DFT results

Task: estimate the ωB97M-V//r²SCAN+rVV10 result for CF3COOH on hydroxylated α-cristobalite SiO2(101) with 4.9 Q3 silanols per nm² (coverage 0.61 per nm², intact) (remark: the same calculation in r2SCAN+rVV10 missed its lab check).
Answer: adsorption energy, defined as E(adsorbate/surface) − E(surface) − E(free adsorbate) -0.85 eV

Q: What does rev-vdW-DF2//r²SCAN+rVV10 give for N2O adsorption on Si(100)-2×1 with a single F on each atom of every dimer (coverage 0.85 per nm², intact) (remark: not checked against measurements; at best metastable, as a reacted form is lower in r2SCAN+rVV10)?
A: The adsorption energy, defined as E(adsorbate/surface) − E(surface) − E(free adsorbate) is -0.30 eV.